DFT results

amorphous C₃₀H₁₀N₇Si₅₃ (2.502 g/cc) was studied in r2SCAN with HSE06's shift (remark: a learned potential made the glass; this method failed a lab check: refractive index), where its index of refraction at 633 nm equals 3.023. Within r2SCAN+rVV10, amorphous HfO₂–Ta₂O₅ (67.5 mol% HfO₂, 32.5 mol% Ta₂O₅) (remark: a learned potential made the glass) is found to have a volumetric mass density of 8.66 g/cm³. Within r2SCAN+rVV10, amorphous TiO₂–HfO₂–Nb₂O₅–SiO₂ (68.4 mol% TiO₂, 15 mol% HfO₂, 7 mol% Nb₂O₅, 9.6 mol% SiO₂) (remark: a learned potential made the glass; this method failed its lab check; its conductivities tend to be low) is found to have a κ at 300 K in the Allen-Feldman model of 0.994 W m-1 K-1 and a heat diffusivity at 300 K of 0.396 mm²/s. amorphous Ge₂₀Sb₂₆Se₅S₄₉ (at.%) was studied in r2SCAN+rVV10 (remark: a learned potential made the glass; its conductivities tend to be high), where its κ_min (Cahill-Pohl, 300 K) equals 0.33 W m-1 K-1, its high-temperature limit of the Cahill-Pohl minimum thermal conductivity equals 0.34 W m-1 K-1, its longitudinal sound velocity v_l equals 2.67 km s⁻¹ and its shear-wave velocity V_S equals 1.47 km s⁻¹. Within r2SCAN+rVV10, amorphous In₂O₃-SnO₂ (molar ratio 63.9:36.1) (remark: a learned potential made the glass) is found to have a κ_min (Cahill-Pohl, 300 K) of 0.86 W m-1 K-1, a high-temperature limit of the Cahill-Pohl minimum thermal conductivity of 0.95 W m-1 K-1, a longitudinal sound velocity v_l of 4.84 km s⁻¹ and a shear-wave velocity V_S of 2.39 km s⁻¹. Within HSE06 hybrid DFT, the point defect Re(Si) in amorphous O₆₆.₆₇Si₃₃.₃₃ (arithmetic mean over sites) (remark: this method failed its lab check; a learned potential made the glass; HSE06 spreads holes too much in silica) is found to have an effective U for charge state +1 of 2.40 eV and an effective U for charge state 0 of 1.96 eV. Within HSE06 hybrid DFT, melt-quenched amorphous Si0.77La0.23OxNy (N/(N+O) = 0.23) (remark: a learned potential made the glass) is found to have a computed band gap E_g including band-tail states of 4.339 eV. Within HSE06 hybrid DFT, the point defect Sc(Si) in amorphous N₄₀O₂₀Si₄₀ (remark: this method failed its lab check in oxides; a learned potential made the glass; the carrier often lies away from the defect) is found to have a CTL standard deviation across sites, (0/-1), relative to E_VBM of 0.33 eV. amorphous In₂O₃-ZnO-SnO₂ (molar ratio 43.9:40.3:15.8) was studied in r2SCAN+rVV10 (remark: a learned potential made the glass), where its harmonic heat capacity at 500 K equals 0.444 kJ/(kg K) and its harmonic heat capacity at 600 K equals 0.456 kJ/(kg K). Within r2SCAN with HSE06's shift, amorphous Si36Ge8Se56 (remark: a learned potential made the glass; this method failed a lab check: Tauc gap, between like materials) is found to have a computed optical band gap (Tauc) of 1.923 eV. amorphous SnO₂–Ga₂O₃–Al₂O₃ (57.1 mol% SnO₂, 25.7 mol% Ga₂O₃, 17.1 mol% Al₂O₃) was studied in r2SCAN+rVV10 (remark: a learned potential made the glass), where its average Born dynamical charge of aluminum equals 2.93 e, its average Born dynamical charge of gallium equals 3.02 e, its average Born dynamical charge of oxygen equals -1.99 e and its average Born dynamical charge of tin equals 3.98 e. amorphous Al₂O₃–SiO₂–CaO (62.6 mol% Al₂O₃, 27.6 mol% SiO₂, 9.8 mol% CaO) was studied in r2SCAN with HSE06's shift (remark: a learned potential made the glass), where its computed optical band gap (Tauc) equals 5.747 eV and its index of refraction at 633 nm equals 1.641. Within r2SCAN+rVV10, amorphous Zn68Ge19In13 oxide (remark: a learned potential made the glass; this method failed its lab check; its conductivities tend to be low) is found to have a vibrational thermal conductivity at 100 K in the Allen–Feldman model of 0.433 W m-1 K-1, a vibrational thermal conductivity at 150 K in the Allen–Feldman model of 0.545 W m-1 K-1, a vibrational thermal conductivity at 200 K in the Allen–Feldman model of 0.618 W m-1 K-1, a vibrational thermal conductivity at 250 K in the Allen–Feldman model of 0.667 W m-1 K-1, a vibrational thermal conductivity at 400 K in the Allen–Feldman model of 0.742 W m-1 K-1 and a vibrational thermal conductivity at 500 K in the Allen–Feldman model of 0.764 W m-1 K-1. Within r2SCAN+rVV10, amorphous HfO₂–Y₂O₃–SiO₂ (57.5 mol% HfO₂, 14.9 mol% Y₂O₃, 27.6 mol% SiO₂) (remark: a learned potential made the glass; this method failed its lab check; its conductivities tend to be low) is found to have a vibrational thermal conductivity at 100 K in the Allen–Feldman model of 0.383 W m-1 K-1, a vibrational thermal conductivity at 150 K in the Allen–Feldman model of 0.522 W m-1 K-1, a vibrational thermal conductivity at 200 K in the Allen–Feldman model of 0.624 W m-1 K-1, a vibrational thermal conductivity at 250 K in the Allen–Feldman model of 0.696 W m-1 K-1, a vibrational thermal conductivity at 400 K in the Allen–Feldman model of 0.814 W m-1 K-1 and a vibrational thermal conductivity at 500 K in the Allen–Feldman model of 0.852 W m-1 K-1. Within r2SCAN+rVV10, amorphous SiO₂–TiO₂–Li₂O (71.7 mol% SiO₂, 21.4 mol% TiO₂, 7 mol% Li₂O) (remark: a learned potential made the glass) is found to have a high-frequency dielectric constant of 2.63 and a static relative permittivity of 6.16. amorphous SiO₂–GeO₂–B₂O₃ (66.7 mol% SiO₂, 25.8 mol% GeO₂, 7.5 mol% B₂O₃) was studied in r2SCAN+rVV10 (remark: a learned potential made the glass; this method failed its lab check; its conductivities tend to be low), where its κ at 300 K in the Allen-Feldman model equals 0.705 W m-1 K-1 and its heat diffusivity at 300 K equals 0.419 mm²/s.